Ru(0001), with a quarter layer of O in hcp hollows (2×2), gain peak (mostly the rock of CH3 bonded to N) in the infrared difference spectrum (after less before, reacting groups only, field normal to the surface, 20 cm-1 line width) of the step Hf(NMe2)4 → Hf(NMe2)3* + NMe2*, cell covering 1.0 square nanometres by r2SCAN+rVV10 (remark: such values missed their lab check in r2SCAN+rVV10; the product may have lower forms) -> vibrational frequency in the harmonic approximation 1261 1/cm
ferroelectric orthorhombic hafnium oxide, Si–N defect pair (Si$_{Hf}$–N$_{O}$), charge +1, at a 3-fold site of O, C1 symmetry, local vibrational mode: the highest of 3, shared by the defect's N and Si by PBEsol at r2SCAN's lattice (remark: its lab check passed, but had no case like this) -> vibrational frequency in the harmonic approximation 897 1/cm
(101) surface of α-cristobalite SiO$_{2}$ with 4.9 Q³ silanols/nm², band of the rock of CH3 bonded to Si (mixed with the antisymmetric Si-C stretch of CH3 bonded to Si; the 2nd highest in wavenumber of 3 such; 2 modes per cell) at the reacting site before the step O-SiMe3* + WF6 → O-WF5* + SiMe3F (earlier: SiMe3(NMe2) binds at O-H and loses NMe2 as HNMe2), cell covering 1.6 square nanometres by rev-vdW-DF2 (remark: such values missed their lab check in r2SCAN+rVV10) -> intensity-weighted mean harmonic frequency 748 1/cm
zincblende gallium arsenide (F$\bar{4}$3m, no. 216), Si–O defect pair (Si$_{Ga}$–O$_{As}$), charge +2, Cs symmetry, local vibrational mode: the 2nd highest of 4 by RPBE at r2SCAN's lattice -> harmonic frequency calculated in the 64-atom host supercell with one k-point 394 1/cm
amorphous InGaZnO$_{4}$ surface carrying 6.9 × 10¹⁴ OH/cm², band of the antisymmetric W-F stretch of F bonded to W (mixed with the W-O stretch of OH bonded to Ga and W; the lower in wavenumber of 2 such; one mode per cell) at the reacting site after the step O-WF5* + H2O → O-WF4(OH)* + HF (earlier: WF6 binds at O-H and loses F as HF), cell covering 1.2 square nanometres by r2SCAN+rVV10 (remark: such values missed their lab check in r2SCAN+rVV10; one small patch, and a learned potential made the glass; the product may have lower forms) -> vibrational frequency in the harmonic approximation 477 1/cm, harmonic wavenumber after deuteration (H → D) 462 1/cm
zircon-type hafnium silicate, Si–Si defect pair (Si$_{Hf}$–Si$_{Hf}$), charge +3, C1 symmetry, local vibrational mode: the 3rd highest of 4 found about its light atoms, in a phonon gap by r2SCAN (remark: its lab check passed, but had no case like this; further local modes may be missing) -> vibrational frequency in the harmonic approximation 743 1/cm, harmonic frequency with ³⁰Si replacing ²⁸Si at both Si sites of the defect 738 1/cm
diamond cubic silicon (Fd$\bar{3}$m, no. 227), Co–B defect pair (Co$_{i}$–B$_{Si}$), charge 0, C3v symmetry, local vibrational mode: the 2nd highest of 2, 2-fold degenerate by r2SCAN (remark: less sure, as it changed much in a smaller cell) -> vibrational frequency in the harmonic approximation 525 1/cm
clean (110) surface of molybdenum, band of the twist of CH2 bonded to C and three Mo (mixed with the antisymmetric deformation of CH3 bonded to C; rock of CH3 bonded to C; one mode per cell) at the reacting site after the step ZnEt2 → ZnEt* + Et*, cell covering 1.1 square nanometres by PBEsol (remark: such values missed their lab check in r2SCAN+rVV10; the product may have lower forms) -> vibrational frequency in the harmonic approximation 1110 1/cm
c-indium oxide, O–Mo defect pair (O$_{i}$–Mo$_{In}$), charge +1, C1 symmetry, local vibrational mode: the highest of 6, mainly a stretch of Mo-O by PBEsol at r2SCAN's lattice (remark: its lab check passed, but had no case like this) -> vibrational frequency in the harmonic approximation 813 1/cm
diamond-cubic Ge (Fd-3m), Ga on Ge's site next to interstitial H, at the measured lattice, charge 0, Cs but nearly C3v symmetry, local vibrational mode: the 2nd highest of 3 by r2SCAN (remark: less sure, as it changed much with one k-point) -> vibrational frequency in the harmonic approximation 321 1/cm
clean (111) surface of iridium, band of the rock of CH3 bonded to C (mixed with the wag of CH2 bonded to C and Zn; the 2nd highest in wavenumber of 3 such; one mode per cell) at the reacting site before the step ZnEt* → Zn* + Et* (earlier: ZnEt2 dissociates at its bond to Et), cell covering 1.0 square nanometres by r2SCAN+rVV10 (remark: such values missed their lab check in r2SCAN+rVV10; noisy force constants) -> vibrational frequency in the harmonic approximation 1135 1/cm, harmonic wavenumber after deuteration (H → D) 938 1/cm
wurtzite gallium nitride, vacancy–Al defect pair (v$_{Ga}$–Al$_{Ga}$), charge -1, C1 symmetry, local vibrational mode: the 3rd highest of 5, in a phonon gap by HSE06 at r2SCAN's lattice (remark: its lab check passed, but had no case like this) -> vibrational frequency in the harmonic approximation 406 1/cm
bare anatase TiO2(101), band of the Mo-O stretch of O bonded to Mo and two Ti (one mode per cell) at the reacting site after the step MoO2Cl2 → MoO2Cl* + Cl*, 1.2 nm² cell by rev-vdW-DF2 (remark: such values missed their lab check in r2SCAN+rVV10; the product may have lower forms) -> vibrational frequency in the harmonic approximation 755 1/cm
OH-terminated α-Al$_{2}$O$_{3}$(0001) with 15.3 bridging OH nm⁻², band of the scissor of CH2 bonded to C and Ru (one mode per cell) at the reacting site after the step Ru(dmbd)(CO)3 → Ru(dmbd)(CO)2* + CO (dmbd = 2,3-dimethylbutadiene), cell covering 1.4 square nanometres by rev-vdW-DF2 (remark: such values missed their lab check in r2SCAN+rVV10; the product may have lower forms) -> vibrational frequency in the harmonic approximation 1452 1/cm
2H-molybdenum disulfide, N–N defect pair (N$_{S}$–N$_{S}$), 2H polytype, at the measured lattice, charge 0, D3h symmetry, local vibrational mode: the 3rd highest of 4, 2-fold degenerate by PBEsol (remark: the structure may be metastable in r2SCAN) -> vibrational frequency in the harmonic approximation 653 1/cm
Si$_{0.5}$Ge$_{0.5}$(100) with every dimer's Si capped by OH and its Ge by H, the OH groups on alternate sides of the row, gain peak (mostly the Ge-H stretch of GeH bonded to Ge and two Si) in the infrared difference spectrum (after less before, reacting groups only, field normal to the surface, 20 cm-1 line width) of the step O-H* + SiMe3(NMe2) → O-SiMe3* + HNMe2, cell covering 1.2 square nanometres by r2SCAN+rVV10 (remark: one random arrangement of the alloy; the product may have lower forms) -> vibrational frequency in the harmonic approximation 2072 1/cm